First-principles data

1. Hf4S5Se3 (P3m1), neutral vacancy on the sulfur sublattice (site 1 of 5), supercell size: 36 atoms, reference: pure elements: PET-OMat-S+D3(BJ) (machine-learned potential) formation enthalpy 3.9 eV